Computed values

MgO [Fm-3m], B on Mg's site next to F on O's site, charge +1, Cs symmetry, local vibrational mode: the 3rd highest of 3 | r2SCAN | mode kinetic energy fraction on the defect B 0.54 | fraction of the mode's kinetic energy on an O atom 1.55 Å from the defect's B (larger fraction of 2 such atoms) 0.07 | fraction of the mode's kinetic energy on an O atom 1.55 Å from the defect's B (smaller fraction of 2 such atoms) 0.06 | fractional contribution to the kinetic energy of the mode from one oxygen atom located 1.52 Å from the defect boron 0.05 | mode KE fraction on one Mg (2.53 Å from defect B) 0.03 | angle between ⟨110⟩ and the displacement of the defect B atom 4 degrees
monoclinic hafnium oxide, complex formed by a C-for-O substitution and a Si-for-Hf substitution, charge +2, at a 3-fold site of O, C1 symmetry, local vibrational mode: the highest of 2 | r2SCAN | mode kinetic energy fraction on the defect C 0.67 | fractional contribution to the kinetic energy of the mode from one oxygen atom located 1.43 Å from the defect carbon 0.18 | mode kinetic energy fraction on the defect Si 0.08 | fractional contribution to the kinetic energy of the mode from one oxygen atom located 1.48 Å from the defect carbon 0.06
4H-silicon carbide [P6₃mc, no. 186], complex formed by antisite Si on the C sublattice and interstitial O, 4H polytype, charge +2, C1 symmetry, local vibrational mode: the 2nd highest of 5, mostly of atoms other than the defect's O and Si, in a phonon gap | r2SCAN | mode KE fraction on one C (2.04 Å from defect Si) 0.44 | mode KE fraction on one C (2.32 Å from defect Si) 0.05 | mode KE fraction on one Si (1.72 Å from defect O) 0.05 | mode kinetic energy fraction on the defect Si 0.05 | mode kinetic energy fraction on the defect O 0.03 | E_kin(atom)/E_kin(mode) for one Si at 2.10 Å from the defect Si 0.03
Ge (germanium), B substitutional, at the measured lattice, charge -1, Td symmetry, local vibrational mode: the only one, 3-fold degenerate | r2SCAN | mode kinetic energy fraction on the defect B 0.93
Si (silicon), complex formed by a Bi substitutional and interstitial N, charge 0, Cs symmetry, local vibrational mode: the 3rd highest of 3, mostly of atoms other than the defect's N | r2SCAN | mode KE fraction on one Si (1.76 Å from defect N) 0.44 | mode KE fraction on one Si (1.71 Å from defect N) 0.23 | mode KE fraction on one Si (1.74 Å from defect N) 0.20 | mode kinetic energy fraction on the defect N 0.04
α-quartz silica, complex formed by a C-for-O substitution and a C-for-Si substitution, charge +2, C1 symmetry, local vibrational mode: the 3rd highest of 4 | r2SCAN | KE(C)/KE(mode) for one of the defect's two C atoms 0.50 | fraction of the mode's kinetic energy on an O atom 1.26 Å from the defect's C (larger fraction of 2 such atoms) 0.23 | fraction of the mode's kinetic energy on an O atom 1.26 Å from the defect's C (smaller fraction of 2 such atoms) 0.20 | proportion of the vibrational mode's kinetic energy carried by the other atom of the defect's C pair 0.04 | polar angle θ of the displacement relative to c (one C of the two in the defect) 18 degrees
beta-silicon nitride [P6₃/m, no. 176], interstitial C, charge +2, Cs symmetry, local vibrational mode: the highest of 2, an asymmetric N-C-N stretch | r2SCAN (remark: the structure may be metastable in r2SCAN) | mode kinetic energy fraction on the defect C 0.56 | fraction of the mode's kinetic energy on an N atom 1.39 Å from the defect's C (larger fraction of 2 such atoms) 0.19 | fraction of the mode's kinetic energy on an N atom 1.39 Å from the defect's C (smaller fraction of 2 such atoms) 0.17 | tilt of the defect C atom's oscillation direction away from the c-axis 1 degrees
α-alumina, complex formed by a Si-for-Al substitution and interstitial H, charge 0, C1 symmetry, local vibrational mode: the highest of 3, mainly a stretch of Si-H | r2SCAN (remark: the structure may be metastable in r2SCAN) | mode kinetic energy fraction on the defect H 0.97 | mode kinetic energy fraction on the defect Si 0.03 | tilt of the defect H atom's oscillation direction away from the c-axis 41 degrees
bixbyite indium oxide, complex formed by a N-for-O substitution and a Si-for-In substitution, charge +3, C1 symmetry, local vibrational mode: the 6th highest of 6, mostly of atoms other than the defect's N and Si, in a phonon gap | r2SCAN (remark: may lie within the host's longitudinal optical band) | fractional contribution to the kinetic energy of the mode from one oxygen atom located 1.74 Å from the defect silicon 0.16 | fractional contribution to the kinetic energy of the mode from one oxygen atom located 1.73 Å from the defect silicon 0.08 | mode kinetic energy fraction on the defect Si 0.08 | fraction of the mode's kinetic energy on an O atom 1.83 Å from the defect's Si (larger fraction of 2 such atoms) 0.07 | fraction of the mode's kinetic energy on an O atom 1.83 Å from the defect's Si (smaller fraction of 2 such atoms) 0.04
beta-Ga2O3 [C2/m], C on O's site next to Zr on Ga's site, charge -1, at a 6-fold site of Ga and a 4-fold site of O, C1 symmetry, local vibrational mode: the only one, mainly a stretch of Ga-C | r2SCAN | mode kinetic energy fraction on the defect C 0.89 | mode KE fraction on one Ga (1.86 Å from defect C) 0.04
monoclinic InGaZnO₄ (IGZO) [P2/m, no. 10], complex formed by a missing Zn atom and interstitial H, Ga and Zn ordered in rows, charge -1, Cs symmetry, local vibrational mode: the 2nd highest of 3, a bend or wag of H across its bond to O | r2SCAN | mode kinetic energy fraction on the defect H 0.84 | fractional contribution to the kinetic energy of the mode from one oxygen atom located 0.98 Å from the defect hydrogen 0.08
monoclinic HfZrO₄ (HZO) [Pc, no. 7], complex formed by a Sc-for-Hf substitution and interstitial H, polar orthorhombic phase, Hf and Zr in alternate (001) planes, charge -2, C1 symmetry, local vibrational mode: the 2nd highest of 3 | r2SCAN | mode kinetic energy fraction on the defect H 0.97
GaAs (gallium arsenide), complex formed by a Si-for-As substitution and a Si-for-Ga substitution, charge 0, C3v symmetry, local vibrational mode: the 2nd highest of 4, 2-fold degenerate | r2SCAN | KE(Si)/KE(mode) for one of the defect's two Si atoms 0.69 | proportion of the vibrational mode's kinetic energy carried by the other atom of the defect's Si pair 0.12 | maximum kinetic energy distribution (KED) fraction among the 3 gallium atoms 2.40 Å from the defect's silicon 0.05 | 2nd highest kinetic energy distribution (KED) fraction among the 3 gallium atoms 2.40 Å from the defect's silicon 0.05 | fraction of the mode's kinetic energy on a Ga atom 2.40 Å from the defect's Si atom (3rd largest fraction among 3 such atoms) 0.05